Simulation summary

Calculations on orthorhombic AuCuSe4Sn2 in Fmm2 with r²SCAN+rVV10 yield an absorption of a small sphere in water (400 to 700 nm) of 16 μm²/μm³ and an absorption of a small sphere in water (700 to 1350 nm) of 5.8 μm²/μm³. Calculations on Y4CNS2 in P-3m1 with r²SCAN yield an absorption of a small sphere in water (400 to 700 nm) of 12 μm²/μm³ and an absorption of a small sphere in water (700 to 1350 nm) of 12 μm²/μm³. With r²SCAN, we obtain for tetragonal Ge2Ir2Y in P4/nmm an absorption of a small sphere in water (400 to 700 nm) of 18 μm²/μm³ and an absorption of a small sphere in water (700 to 1350 nm) of 5.8 μm²/μm³. With r²SCAN, we obtain for Cu3FeS4 in P-43m an absorption of a small sphere in water (400 to 700 nm) of 19 μm²/μm³ and an absorption of a small sphere in water (700 to 1350 nm) of 11 μm²/μm³. With r²SCAN, we obtain for tetragonal Ge3Rh4Sr2Zn in P-4m2 an absorption of a small sphere in water (400 to 700 nm) of 22 μm²/μm³ and an absorption of a small sphere in water (700 to 1350 nm) of 5.6 μm²/μm³. Calculations on trigonal Ag2InMgZn in P3m1 with r²SCAN yield an absorption of a small sphere in water (400 to 700 nm) of 11 μm²/μm³ and an absorption of a small sphere in water (700 to 1350 nm) of 7.6 μm²/μm³. With r²SCAN, we obtain for ScTaB4 in P6/mmm an absorption of a small sphere in water (400 to 700 nm) of 14 μm²/μm³ and an absorption of a small sphere in water (700 to 1350 nm) of 4.6 μm²/μm³. Calculations on rhombohedral Ag2Li2Sb2Sr in R-3m with r²SCAN yield an absorption of a small sphere in water (400 to 700 nm) of 11 μm²/μm³ and an absorption of a small sphere in water (700 to 1350 nm) of 0.85 μm²/μm³. Calculations on rhombohedral ordered ScTe0.5Se0.5 in R-3m with r²SCAN yield an absorption of a small sphere in water (400 to 700 nm) of 23 μm²/μm³ and an absorption of a small sphere in water (700 to 1350 nm) of 11 μm²/μm³. Calculations on tetragonal Ga4InPd in I4/mcm with r²SCAN yield an absorption of a small sphere in water (400 to 700 nm) of 8.2 μm²/μm³ and an absorption of a small sphere in water (700 to 1350 nm) of 2.3 μm²/μm³. Calculations on orthorhombic Ba3Mg3Sn8 in Immm with r²SCAN yield an absorption of a small sphere in water (400 to 700 nm) of 15 μm²/μm³ and an absorption of a small sphere in water (700 to 1350 nm) of 7.8 μm²/μm³. With r²SCAN, we obtain for tetragonal AuMn2 in I4/mmm an absorption of a small sphere in water (400 to 700 nm) of 12 μm²/μm³ and an absorption of a small sphere in water (700 to 1350 nm) of 6.6 μm²/μm³. Calculations on monoclinic AgGa2Pd8 in C2/m with r²SCAN yield an absorption of a small sphere in water (400 to 700 nm) of 19 μm²/μm³ and an absorption of a small sphere in water (700 to 1350 nm) of 4.8 μm²/μm³. With r²SCAN, we obtain for Ni5Si2 in Cccm an absorption of a small sphere in water (400 to 700 nm) of 20 μm²/μm³ and an absorption of a small sphere in water (700 to 1350 nm) of 5.2 μm²/μm³. With r²SCAN, we obtain for hexagonal In3Ir2Mg3 in P-62m an absorption of a small sphere in water (400 to 700 nm) of 16 μm²/μm³ and an absorption of a small sphere in water (700 to 1350 nm) of 3.0 μm²/μm³. Calculations on tetragonal Au2ScZr in P4/mmm with r²SCAN yield an absorption of a small sphere in water (400 to 700 nm) of 25 μm²/μm³ and an absorption of a small sphere in water (700 to 1350 nm) of 7.4 μm²/μm³. With r²SCAN, we obtain for L1₁-ordered CuPt an absorption of a small sphere in water (400 to 700 nm) of 18 μm²/μm³ and an absorption of a small sphere in water (700 to 1350 nm) of 3.4 μm²/μm³. Calculations on tetragonal CCe2Sc2Si2 in I4/mmm with r²SCAN yield an absorption of a small sphere in water (400 to 700 nm) of 15 μm²/μm³ and an absorption of a small sphere in water (700 to 1350 nm) of 4.9 μm²/μm³. With r²SCAN, we obtain for rhombohedral S2Sc3 in R-3m an absorption of a small sphere in water (400 to 700 nm) of 33 μm²/μm³ and an absorption of a small sphere in water (700 to 1350 nm) of 6.9 μm²/μm³. Calculations on orthorhombic ordered Sr0.5Ca0.5Ag in Pmma with r²SCAN yield an absorption of a small sphere in water (400 to 700 nm) of 43 μm²/μm³ and an absorption of a small sphere in water (700 to 1350 nm) of 6.8 μm²/μm³. With r²SCAN, we obtain for Mo2Fe3Ge in R-3m an absorption of a small sphere in water (400 to 700 nm) of 11 μm²/μm³ and an absorption of a small sphere in water (700 to 1350 nm) of 4.1 μm²/μm³. With r²SCAN, we obtain for trigonal Au6InLa2 in P-3m1 an absorption of a small sphere in water (400 to 700 nm) of 26 μm²/μm³ and an absorption of a small sphere in water (700 to 1350 nm) of 5.2 μm²/μm³. Calculations on orthorhombic CrFe2Ni in Cmm2 with r²SCAN yield an absorption of a small sphere in water (400 to 700 nm) of 10 μm²/μm³ and an absorption of a small sphere in water (700 to 1350 nm) of 3.8 μm²/μm³. Calculations on monoclinic BPt2 in P2_1/c with r²SCAN yield an absorption of a small sphere in water (400 to 700 nm) of 19 μm²/μm³ and an absorption of a small sphere in water (700 to 1350 nm) of 5.0 μm²/μm³.